Q: What does DFT-r2SCAN give for ZnIr2Y2 [C2/c]?
A: The ΔE_f is -0.82 eV per atom.